Computed values

r2SCAN predicts that an O atom (bonded to 4 In and 1 Zn; 2.74 Å from the defect) at an O vacancy holding one H (charge -1; as H on metal; the missing O was bonded to 2 In and 1 Ga; nearest metals Ga at 1.5 Å, In at 1.8 Å, In at 2.3 Å, Zn at 3.1 Å and Zn at 3.2 Å) in a-InGaZnO4 cooled at a rate of 3 × 10¹² K/s (remark: not checked against measurements; a learned potential made the glass; it may ionize in a larger cell; metals trap two of the electrons, and in HSE06 such forms are almost never as stable as charge +1; without the cell's charged background, about 0.2 eV higher per unit of positive charge; with the core hole its sign may differ) has an initial-state O 1s core-level binding energy shift relative to the O average in the defect-free film of -0.37 eV and an O 1s binding energy shift in the initial-state approximation, relative to the same atom without the defect of -0.40 eV.